First-principles data

crystal; system; theory; remark; ΔEv relative to wurtzite (anion alignment) [eV]; conduction band minimum relative to that of the wurtzite phase, anion-aligned [eV]
rock salt Al0.67Sc0.33N with P on 2.08% of the anion sites; stress-free, one quasi-random Al32Sc16PN47 cell; HSE06 on r2SCAN+rVV10 geometries; not checked against measurements; 0.75; -0.73
cubic rocksalt (B1) AlN with strontium and titanium substituting 8.33% and 8.33% of the cations, respectively; stress-free, one quasi-random Al40Sr4Ti4N48 cell; HSE06 on r2SCAN+rVV10 geometries; not checked against measurements; 0.10; -0.05
zinc blende AlN with As on 4.17% of the anion sites; stress-free, Al48N46As2 cell; HSE06 on r2SCAN+rVV10 geometries; not checked against measurements; -0.02; -1.31
aluminum-doped rocksalt Zn0.67Mg0.33O, dopant site fraction 4.17%, compensating cation-vacancy site fraction 2.08%; stress-free, one quasi-random Zn29Mg16Al2O48 cell; HSE06 on r2SCAN+rVV10 geometries; not checked against measurements; -0.20; 0.65